Simulation summary

Within r2SCAN meta-GGA, AgTiS2 (space group R-3m, no. 166) is found to have an interband ε2 averaged over 800–2500 nm of 7.7.
Ca2Pd6GeB (space group R-3m) was studied in r2SCAN meta-GGA, where its interband ε2 averaged over 800–2500 nm equals 30.
Within r2SCAN meta-GGA, YSc4Zn5 (space group P4/mmm, no. 123) is found to have an interband ε2 averaged over 800–2500 nm of 12.
Y2Ir2Al (space group Immm) was studied in r2SCAN meta-GGA, where its interband ε2 averaged over 800–2500 nm equals 32.
Within r2SCAN meta-GGA, Pd3AuP8 (space group R-3, no. 148) is found to have an interband ε2 averaged over 800–2500 nm of 15.
MgTi2Ir3 (space group P4/mmm, no. 123) was studied in r2SCAN meta-GGA, where its interband ε2 averaged over 800–2500 nm equals 26.
Within r2SCAN meta-GGA, InNbS2 (space group P63/mmc, no. 194) is found to have an interband ε2 averaged over 800–2500 nm of 19.
Within r2SCAN meta-GGA, CrFePt2 (space group I-4m2, no. 119) is found to have an interband ε2 averaged over 800–2500 nm of 40.
Ba5Ag4Zn (space group P4/mmm, no. 123) was studied in r2SCAN meta-GGA, where its interband ε2 averaged over 800–2500 nm equals 9.3.
Within r2SCAN meta-GGA, Mg4Ni3Rh (space group R-3m, no. 166) is found to have an interband ε2 averaged over 800–2500 nm of 41.
ScZr (space group Cmcm) was studied in r2SCAN meta-GGA, where its interband ε2 averaged over 800–2500 nm equals 29.
Within r2SCAN meta-GGA, Pd2Al3 (space group I4/mmm, no. 139) is found to have an interband ε2 averaged over 800–2500 nm of 25.